Calculations on monoclinic HfPd2Se6 in C2/m with HSE06 hybrid DFT yield a calculated direct band gap of 1.028 eV. With HSE06 hybrid DFT, we obtain for tetragonal CdHgZn2S4 in I-42m (uniaxially strained by +2% along [001], zero transverse strain) a calculated direct band gap of 1.949 eV, a strain-induced change in total energy of 2.141 meV/atom and a uniaxial stress σ (positive in tension) of 1.721 GPa. With AM05, we obtain for monoclinic Ca2Si3O8 in C2/m (biaxially strained by +1% in the (001) plane) a calculated direct band gap of 4.709 eV. With TPSS, we obtain for monoclinic TiMnO4 in P21/c (biaxially strained by +2% in the (001) plane) a calculated direct band gap of 0.799 eV. Calculations on tetragonal Be2Cd3SSe4 in I-4m2 (biaxially strained by +3% in the (001) plane, cell otherwise fixed) with HSE06 hybrid DFT yield a calculated direct band gap of 1.928 eV, a strain-induced change in total energy of 14.75 meV/atom and a ⟨σ∥⟩ (tension positive) of 3.435 GPa. With GGA-PBEsol, we obtain for N-Nb2O5 (biaxially strained by -1.2% in the (001) plane) a calculated direct band gap of 2.123 eV. Experimentally, unstrained Nb2O5 (orthorhombic, Pbam) has a band gap of 3.5 eV. Calculations on trigonal GeSb4Te7 (applied [0001]–[1-100] shear of +3%) with rev-vdW-DF2 (remark: doubtful: the gap is so narrow that the bands may be crossed or inverted) yield a calculated direct band gap of 0.086 eV. Calculations on monoclinic Cu2CdGeSe2Te2 in C2 (biaxially strained by -0.8% in the (010) plane) with HSE06 hybrid DFT yield a calculated direct band gap of 0.826 eV, a strain-induced change in total energy of 0.830 meV/atom and a ⟨σ∥⟩ (tension positive) of -0.515 GPa. Calculations on CuNCO in Cm with r²SCANh yield a calculated direct band gap of 3.777 eV. With HSE12, we obtain for triclinic GaTaO4 in P1 a calculated direct band gap of 5.210 eV. With rVV10, we obtain for monoclinic Si2H7NS in Cc (biaxially strained by +1.5% in the (001) plane) a calculated direct band gap of 2.766 eV. With HSE06 hybrid DFT, we obtain for tetragonal Mg3BN3 in P4/mmm (biaxially strained by +2% in the (001) plane, cell otherwise fixed) a calculated direct band gap of 1.437 eV, a median energy of optical transitions of 8.895 eV, a strain-induced change in total energy of 7.522 meV/atom and a ⟨σ∥⟩ (tension positive) of 5.637 GPa.